First-principles data

Formula & Symmetry & System & Theory & Remark & ⟨τ$_{ph}$-def⁻¹⟩ at 2 THz (IFC perturbation only) [ns⁻¹] & ⟨τ$_{ph}$-def⁻¹⟩ at 3 THz (IFC perturbation only) [ns⁻¹] & ⟨τ$_{ph}$-def⁻¹⟩ at 4 THz (IFC perturbation only) [ns⁻¹] & ⟨τ$_{ph}$-def⁻¹⟩ at 6 THz (IFC perturbation only) [ns⁻¹] & ⟨τ$_{ph}$-def⁻¹⟩ at 8 THz (IFC perturbation only) [ns⁻¹] & ⟨τ$_{ph}$-def⁻¹⟩ at 12 THz (IFC perturbation only) [ns⁻¹] \\
\hline
4H-silicon carbide & P6$_3$mc & substitutional fluorine impurity at the carbon site, 4H polytype, hexagonal (h) C site, charge +3, no free-carrier scattering, 1e20 defects/cm³ & r2SCAN + T-matrix and Boltzmann transport & this method missed its lab check on dopants that give free carriers; the defect's scattering is probably a little low; rough, as a distortion around the defect is nearly unstable & 0.75 & 7.8 & 230 & 82 & 66 & 72 \\